Computed values

compound & case & method & remark & result \\
\hline
a-InGaZnO$_4$ at a low density of 5.53 g/cm³ & O atom (neighbours Ga at 1.85 Å (which has 4 O), Zn at 1.92 Å (4 O), In at 2.14 Å (5 O), Zn at 2.42 Å (3 O); 2.54 Å from the defect) at an O vacancy (charge 0; the missing O was bonded to 1 Ga and 2 Zn; nearest metals Zn at 1.7 Å, Ga at 1.9 Å, Zn at 2.5 Å, Zn at 3.3 Å and Ga at 3.8 Å), 1 eV smearing, energy calibration from the experimental ZnO peak position & r²SCAN with half a core hole & such values missed their lab check; a learned potential made the glass; it may ionize in a larger cell & O K-edge XANES onset energy at σ = 0.25 Mb 532.15 eV; O K-edge XAS centroid (528–548 eV) 538.70 eV; energy of the 1st of 3 peaks in the oxygen K-edge X-ray absorption spectrum 536.3 eV; energy of the 2nd of 3 peaks in the O K-edge XANES 539.0 eV; energy position of peak 3 of 3 in the O K-edge absorption spectrum 544.0 eV \\
amorphous In-Ga-Zn oxide (In:Ga:Zn = 3:1:2) & O atom (neighbours Zn at 2.00 Å (which has 4 O), Zn at 2.00 Å (4 O), Ga at 2.09 Å (5 O), In at 2.16 Å (6 O)), defect-free, quenched sample 1, 1 eV broadening, energy scale calibrated to ZnO's measured peak & r²SCAN with a full core hole & such values missed their lab check; a learned potential made the glass & O K-edge XANES onset energy at σ = 0.25 Mb 531.54 eV; O K-edge XAS centroid (528–548 eV) 538.63 eV; energy of the 1st of 4 peaks in the oxygen K-edge X-ray absorption spectrum 533.8 eV; energy of the 2nd of 4 peaks in the O K-edge XANES 536.9 eV; energy position of peak 3 of 4 in the O K-edge absorption spectrum 539.5 eV; energy position of peak 4 of 4 in the O K-edge X-ray absorption near-edge structure 541.9 eV \\
non-crystalline In-Ga oxide of metal composition In:Ga = 1:1 & O atom (of a hydroxyl; neighbours Ga at 1.86 Å (which has 4 O), In at 2.14 Å (5 O); H at 1.038 Å; 1.04 Å from the defect) at interstitial H (charge +1; as a hydroxyl; nearest metals Ga at 2.4 Å, In at 2.7 Å, Ga at 2.8 Å, In at 2.9 Å and In at 3.1 Å), 1 eV smearing, energy calibration from the experimental ZnO peak position & r²SCAN with half a core hole & such values missed their lab check; a learned potential made the glass; includes a lasting rearrangement of the glass & O K-edge XANES onset energy at σ = 0.25 Mb 532.80 eV; O K-edge XAS centroid (528–548 eV) 540.45 eV; energy of the 1st of 2 peaks in the oxygen K-edge X-ray absorption spectrum 538.3 eV; energy of the 2nd of 2 peaks in the O K-edge XANES 541.8 eV \\
non-crystalline In–Ga–Zn oxide with [In]:[Ga]:[Zn] = 2:1:1 & O atom (neighbours Zn at 1.94 Å (which has 4 O), In at 2.05 Å (6 O), In at 2.11 Å (6 O)), defect-free, melt-quenched sample 4, broadened by 1 eV, energy scale aligned to the experimental peak of ZnO & r²SCAN with a full core hole & such values missed their lab check; a learned potential made the glass & O K-edge XANES onset energy at σ = 0.25 Mb 531.00 eV; O K-edge XAS centroid (528–548 eV) 538.73 eV; energy of the 1st of 4 peaks in the oxygen K-edge X-ray absorption spectrum 533.6 eV; energy of the 2nd of 4 peaks in the O K-edge XANES 537.6 eV; energy position of peak 3 of 4 in the O K-edge absorption spectrum 541.9 eV; energy position of peak 4 of 4 in the O K-edge X-ray absorption near-edge structure 544.2 eV \\
non-crystalline In–Ga–Zn oxide with [In]:[Ga]:[Zn] = 5:1:6 & O atom (neighbours In at 2.12 Å (which has 4 O), In at 2.19 Å (5 O), In at 2.26 Å (4 O), In at 2.46 Å (5 O); 2.33 Å from the defect) at an O vacancy (charge 0; the missing O was bonded to 4 In; nearest metals In at 1.5 Å, In at 2.1 Å, In at 2.2 Å, In at 2.6 Å and Zn at 3.7 Å), 1 eV smearing, energy calibration from the experimental ZnO peak position & r²SCAN with half a core hole & such values missed their lab check; a learned potential made the glass & O K-edge XANES onset energy at σ = 0.25 Mb 530.63 eV; O K-edge XAS centroid (528–548 eV) 537.80 eV; energy of the 1st of 3 peaks in the oxygen K-edge X-ray absorption spectrum 532.4 eV; energy of the 2nd of 3 peaks in the O K-edge XANES 535.7 eV; energy position of peak 3 of 3 in the O K-edge absorption spectrum 537.9 eV \\
amorphous In-Zn oxide (In:Zn = 1:1) & O atom (neighbours Zn at 1.93 Å (which has 5 O), In at 2.12 Å (6 O), In at 2.15 Å (6 O), In at 2.27 Å (6 O)), defect-free, quenched sample 3, 1 eV broadening, energy scale calibrated to ZnO's measured peak & LAK with a full core hole on r²SCAN geometries & such values missed their lab check; a learned potential made the glass & O K-edge XANES onset energy at σ = 0.25 Mb 531.98 eV; O K-edge XAS centroid (528–548 eV) 538.46 eV; energy of the 1st of 3 peaks in the oxygen K-edge X-ray absorption spectrum 533.6 eV; energy of the 2nd of 3 peaks in the O K-edge XANES 537.6 eV; energy position of peak 3 of 3 in the O K-edge absorption spectrum 541.4 eV \\
non-crystalline In-Ga oxide of metal composition In:Ga = 3:1 & O atom (neighbours Ga at 1.90 Å (which has 3 O), Ga at 2.14 Å (4 O), In at 2.19 Å (6 O), In at 2.37 Å (6 O); 2.61 Å from the defect) at an O vacancy (charge 0; the missing O was bonded to 1 In and 2 Ga; nearest metals Ga at 1.6 Å, Ga at 1.9 Å, In at 2.0 Å, Ga at 3.2 Å and In at 3.2 Å), 1 eV smearing, energy calibration from the experimental ZnO peak position & r²SCAN with half a core hole & such values missed their lab check; a learned potential made the glass & O K-edge XANES onset energy at σ = 0.25 Mb 531.01 eV; O K-edge XAS centroid (528–548 eV) 538.53 eV; energy of the 1st of 4 peaks in the oxygen K-edge X-ray absorption spectrum 533.5 eV; energy of the 2nd of 4 peaks in the O K-edge XANES 536.4 eV; energy position of peak 3 of 4 in the O K-edge absorption spectrum 538.3 eV; energy position of peak 4 of 4 in the O K-edge X-ray absorption near-edge structure 539.7 eV \\
amorphous In-Ga-Zn oxide (In:Ga:Zn = 1:1:4) & O atom (neighbours Zn at 1.90 Å (which has 4 O), Zn at 1.90 Å (4 O), In at 2.10 Å (5 O)), defect-free, quenched sample 1, 1 eV broadening, energy scale calibrated to ZnO's measured peak & LAK with a full core hole on r²SCAN geometries & such values missed their lab check; a learned potential made the glass & O K-edge XANES onset energy at σ = 0.25 Mb 531.56 eV; O K-edge XAS centroid (528–548 eV) 538.53 eV; energy of the 1st of 3 peaks in the oxygen K-edge X-ray absorption spectrum 532.9 eV; energy of the 2nd of 3 peaks in the O K-edge XANES 536.2 eV; energy position of peak 3 of 3 in the O K-edge absorption spectrum 546.5 eV \\
amorphous In-Ga-Zn oxide (In:Ga:Zn = 1:2:1) & O atom (neighbours Ga at 1.88 Å (which has 4 O), Ga at 1.94 Å (4 O), In at 2.16 Å (5 O), Zn at 2.29 Å (4 O); 2.33 Å from the defect) at an O vacancy (charge +2; the missing O was bonded to 2 Ga and 1 Zn; nearest metals Zn at 2.2 Å, Ga at 2.3 Å, Ga at 2.3 Å, Ga at 3.0 Å and Ga at 3.2 Å), 1 eV broadening, energy scale calibrated to ZnO's measured peak & r²SCAN with half a core hole & such values missed their lab check; a learned potential made the glass & O K-edge XANES onset energy at σ = 0.25 Mb 532.73 eV; O K-edge XAS centroid (528–548 eV) 538.66 eV; energy of the 1st of 2 peaks in the oxygen K-edge X-ray absorption spectrum 535.1 eV; energy of the 2nd of 2 peaks in the O K-edge XANES 537.2 eV \\
non-crystalline In–Ga–Zn oxide with [In]:[Ga]:[Zn] = 1:3:6 & O atom (neighbours Zn at 1.86 Å (which has 4 O), Zn at 1.90 Å (5 O), Zn at 1.92 Å (4 O)), defect-free, melt-quenched sample 1, broadened by 1 eV, energy scale aligned to the experimental peak of ZnO & LAK with a full core hole on r²SCAN geometries & such values missed their lab check; a learned potential made the glass & O K-edge XANES onset energy at σ = 0.25 Mb 531.65 eV; O K-edge XAS centroid (528–548 eV) 538.49 eV; energy of the 1st of 3 peaks in the oxygen K-edge X-ray absorption spectrum 534.6 eV; energy of the 2nd of 3 peaks in the O K-edge XANES 536.4 eV; energy position of peak 3 of 3 in the O K-edge absorption spectrum 543.3 eV \\
non-crystalline In–Ga–Zn oxide with [In]:[Ga]:[Zn] = 2:2:1 & O atom (neighbours Ga at 1.84 Å (which has 4 O), Zn at 1.94 Å (4 O), Ga at 1.97 Å (5 O)), defect-free, melt-quenched sample 2, broadened by 1 eV, energy scale aligned to the experimental peak of ZnO & r²SCAN with half a core hole & such values missed their lab check; a learned potential made the glass & O K-edge XANES onset energy at σ = 0.25 Mb 532.35 eV; O K-edge XAS centroid (528–548 eV) 538.77 eV; energy of the 1st of 3 peaks in the oxygen K-edge X-ray absorption spectrum 534.7 eV; energy of the 2nd of 3 peaks in the O K-edge XANES 536.7 eV; energy position of peak 3 of 3 in the O K-edge absorption spectrum 539.2 eV \\
amorphous form of In$_2$O$_3$ & O atom (of a hydroxyl; neighbours In at 2.20 Å (which has 5 O), In at 2.21 Å (5 O), In at 2.62 Å (6 O); H at 0.995 Å; 1.0 Å from the defect) at interstitial H (charge +1; as a hydroxyl; nearest metals In at 2.6 Å, In at 2.7 Å, In at 2.8 Å, In at 2.9 Å and In at 3.1 Å), 1 eV smearing, energy calibration from the experimental ZnO peak position & LAK with a full core hole on r²SCAN geometries & such values missed their lab check; a learned potential made the glass & O K-edge XANES onset energy at σ = 0.25 Mb 532.86 eV; O K-edge XAS centroid (528–548 eV) 539.24 eV; energy of the 1st of 2 peaks in the oxygen K-edge X-ray absorption spectrum 534.8 eV; energy of the 2nd of 2 peaks in the O K-edge XANES 538.6 eV \\
non-crystalline In–Ga–Zn oxide with [In]:[Ga]:[Zn] = 2:1:2 & O atom (neighbours Ga at 1.85 Å (which has 4 O), Zn at 1.91 Å (4 O), Zn at 2.05 Å (5 O), Zn at 2.08 Å (5 O)), defect-free, melt-quenched sample 3, broadened by 1 eV, energy scale aligned to the experimental peak of ZnO & LAK with a full core hole on r²SCAN geometries & such values missed their lab check; a learned potential made the glass & O K-edge XANES onset energy at σ = 0.25 Mb 532.96 eV; O K-edge XAS centroid (528–548 eV) 538.61 eV; energy of the 1st of 2 peaks in the oxygen K-edge X-ray absorption spectrum 535.4 eV; energy of the 2nd of 2 peaks in the O K-edge XANES 542.3 eV \\
non-crystalline In–Ga–Zn oxide with [In]:[Ga]:[Zn] = 4:2:3 & O atom (neighbours Ga at 1.85 Å (which has 4 O), Zn at 1.91 Å (4 O), In at 2.14 Å (5 O)), defect-free, melt-quenched sample 3, broadened by 1 eV, energy scale aligned to the experimental peak of ZnO & r²SCAN with a full core hole & such values missed their lab check; a learned potential made the glass & O K-edge XANES onset energy at σ = 0.25 Mb 532.16 eV; O K-edge XAS centroid (528–548 eV) 538.51 eV; energy of the 1st of 3 peaks in the oxygen K-edge X-ray absorption spectrum 534.2 eV; energy of the 2nd of 3 peaks in the O K-edge XANES 538.3 eV; energy position of peak 3 of 3 in the O K-edge absorption spectrum 540.5 eV \\
non-crystalline In-Zn oxide of metal composition In:Zn = 1:3 & O atom (neighbours Zn at 1.97 Å (which has 4 O), Zn at 2.00 Å (4 O), Zn at 2.05 Å (4 O), Zn at 2.16 Å (4 O); 1.97 Å from the defect) at an O vacancy (charge +2; the missing O was bonded to 2 In and 2 Zn; nearest metals Zn at 1.8 Å, Zn at 2.4 Å, In at 2.6 Å, Zn at 2.6 Å and In at 2.7 Å), 1 eV smearing, energy calibration from the experimental ZnO peak position & r²SCAN with a full core hole & such values missed their lab check; a learned potential made the glass & O K-edge XANES onset energy at σ = 0.25 Mb 531.43 eV; O K-edge XAS centroid (528–548 eV) 538.48 eV; energy of the 1st of 4 peaks in the oxygen K-edge X-ray absorption spectrum 533.7 eV; energy of the 2nd of 4 peaks in the O K-edge XANES 536.4 eV; energy position of peak 3 of 4 in the O K-edge absorption spectrum 542.3 eV; energy position of peak 4 of 4 in the O K-edge X-ray absorption near-edge structure 546.0 eV \\
amorphous In-Ga-Zn oxide (In:Ga:Zn = 3:1:1) & O atom (neighbours Ga at 1.81 Å (which has 5 O), In at 2.13 Å (6 O), In at 2.18 Å (6 O)), defect-free, quenched sample 1, 1 eV broadening, energy scale calibrated to ZnO's measured peak & LAK with a full core hole on r²SCAN geometries & such values missed their lab check; a learned potential made the glass & O K-edge XANES onset energy at σ = 0.25 Mb 532.22 eV; O K-edge XAS centroid (528–548 eV) 538.15 eV; energy of the 1st of 2 peaks in the oxygen K-edge X-ray absorption spectrum 534.4 eV; energy of the 2nd of 2 peaks in the O K-edge XANES 537.8 eV \\
non-crystalline In–Ga–Zn oxide with [In]:[Ga]:[Zn] = 10:1:1 & O atom (neighbours In at 2.17 Å (which has 6 O), In at 2.23 Å (5 O), In at 2.23 Å (5 O), In at 2.27 Å (6 O)), defect-free, melt-quenched sample 4, broadened by 1 eV, energy scale aligned to the experimental peak of ZnO & r²SCAN with half a core hole & such values missed their lab check; a learned potential made the glass & O K-edge XANES onset energy at σ = 0.25 Mb 530.80 eV; O K-edge XAS centroid (528–548 eV) 538.37 eV; energy of the 1st of 2 peaks in the oxygen K-edge X-ray absorption spectrum 532.8 eV; energy of the 2nd of 2 peaks in the O K-edge XANES 539.2 eV \\
non-crystalline In–Ga–Zn oxide with [In]:[Ga]:[Zn] = 1:1:2 & O atom (neighbours Zn at 1.91 Å (which has 4 O), Zn at 1.98 Å (4 O), In at 2.04 Å (4 O), In at 2.32 Å (6 O)), defect-free, melt-quenched sample 4, broadened by 1 eV, energy scale aligned to the experimental peak of ZnO & LAK with a full core hole on r²SCAN geometries & such values missed their lab check; a learned potential made the glass & O K-edge XANES onset energy at σ = 0.25 Mb 531.79 eV; O K-edge XAS centroid (528–548 eV) 538.45 eV; energy of the 1st of 3 peaks in the oxygen K-edge X-ray absorption spectrum 533.8 eV; energy of the 2nd of 3 peaks in the O K-edge XANES 535.3 eV; energy position of peak 3 of 3 in the O K-edge absorption spectrum 541.5 eV \\
non-crystalline In–Ga–Zn oxide with [In]:[Ga]:[Zn] = 4:1:1 & O atom (neighbours Ga at 1.95 Å (which has 5 O), In at 2.15 Å (6 O), In at 2.19 Å (5 O), In at 2.31 Å (6 O)), defect-free, melt-quenched sample 2, broadened by 1 eV, energy scale aligned to the experimental peak of ZnO & r²SCAN with a full core hole & such values missed their lab check; a learned potential made the glass & O K-edge XANES onset energy at σ = 0.25 Mb 532.05 eV; O K-edge XAS centroid (528–548 eV) 538.30 eV; energy of the 1st of 2 peaks in the oxygen K-edge X-ray absorption spectrum 533.4 eV; energy of the 2nd of 2 peaks in the O K-edge XANES 539.0 eV \\